Calculated properties

At the HSE06 hybrid DFT level, the point defect W<sub>Hf</sub> in ordered Hf<sub>0.5</sub>Zr<sub>0.5</sub>O<sub>2</sub> in Pc (polar orthorhombic phase, Hf and Zr in alternate (001) planes, charge -1, spin 3/2, about C1 symmetry, nucleus: Hf with 7 O at 2.04 to 2.24 Å, 3.42 Å from the atom with the most spin) (remark: hardly checked against measurements for such a metal; the isotropic part lacks core polarization) shows an isotropic component of the ¹⁷⁷Hf hyperfine tensor of 4.26 MHz and a ¹⁷⁷Hf dipolar HFC A<sub>dip</sub> (A∥ = A<sub>iso</sub> + 2A_dip) of 0.19 MHz.
At the r2SCAN on HSE06 geometries level, the Vac<sub>O</sub>–Ba<sub>Hf</sub> complex in monoclinic hafnium oxide in P2<sub>1</sub>/c (charge -3, spin 1/2, on the O site with 3 Hf at a mean 2.08 Å, about C1 symmetry, nucleus: Hf with 6 O at 2.02 to 2.32 Å, 3.25 Å from the atom with the most spin) (remark: hardly checked against measurements for such a metal; the orbital term is left out, and may be large; the isotropic part lacks core polarization) shows an isotropic component of the ¹⁷⁷Hf hyperfine tensor of 17.5 MHz and a ¹⁷⁷Hf dipolar HFC A<sub>dip</sub> (A∥ = A<sub>iso</sub> + 2A_dip) of 4.47 MHz.